DFT results

PBEsol gives Al_{Ag}^× in Al3AgTa2 [P6_3/mmc, hexagonal] (36-atom supercell, elemental reference states) a defect formation energy of 0.04 eV. HSE06 predicts that Cr_{Sn} in ilmenite SnZnO3 (substituted fraction x = 1/8) has a substitution energy E_sub of -0.40 eV.